Calculated properties

formula, system, functional, remark, total energy of the corresponding bulk phase relative to the bulk m-phase (P21/c) [meV per cation]
"freestanding (011)-oriented ZrO2 thin film 8 cation layers thick, cut from the ferroelectric orthorhombic Pca2_1 phase", "bulk polarization along c, pristine surfaces", LDA on r2SCAN+rVV10 geometries, not checked against measurements, 40.1